{"compound": "hcp Ge(0001) slab", "space_group": "#194", "system": "5.0 Å thick film", "method": "PBEsol", "mean nearest-neighbour (NN) spacing [Å]": 2.793, "slab thickness between the outermost nuclei [Å]": 2.230, "smallest interatomic separation [Å]": 2.793}